Simulation summary

1. Ti3Mn2Fe (P4/mmm), +3% biaxial strain in the (001) plane, other dimensions held: PET-OMat-S (machine-learned potential) energy difference ΔE with respect to the unstrained lattice 26.76 meV per atom, mean biaxial stress (tension positive) 10.12 GPa
2. Sr3Bi2Se6 (R-3m), -1.5% uniaxial strain along [1-100]: r2SCAN+D3(BJ)-ATM energy difference ΔE with respect to the unstrained lattice 1.302 meV per atom, uniaxial stress (tension positive) -0.925 GPa